First-principles data

formula; system; functional; remark; charge state stable throughout the band gap of Al0.25Ga0.75N [e]
interfacial Al dangling bond backed by three N, with F added, in Si3N4 on the polar faces of Al0.25Ga0.75N; site in Al0.25Ga0.75N, distance to interface 1 = 0.7 Å, Al0.25Ga0.75N(0001) metal face next to Si3N4; r2SCAN meta-GGA; "one site in one model; shallow levels aren't counted; a lower structure may be missing"; 0.00
substitutional Ga on the Al site near the interface of Al2O3 on Al0.25Ga0.75N(0001); N-face (000-1) Al0.25Ga0.75N/a-Al2O3 interface 2, site 3.1 Å into the Al2O3, bonded to 4 O; HISS; "one site in one model; shallow levels aren't counted"; 0.00